formula & space group & experiment & theory & isotropic shear modulus [GPa] & orientation-averaged Young's modulus [GPa] & orientation-averaged Poisson's ratio & C$_{11}$ [GPa] & C$_{12}$ [GPa] & C$_{13}$ [GPa] \\
\hline
calcium metagermanate perovskite & Pnma, orthorhombic & shear modulus 109 GPa (perovskite, isotropic aggregate value) & r²SCAN & 116 & 292 & 0.255 & 341 & 127 & 113 \\
Bi$_{2}$Ge$_{3}$O$_{9}$ & P6$_{3}$/m, hexagonal & - & BLYP & 25.8 & 60.6 & 0.173 & 75.2 & 6.7 & 15.8 \\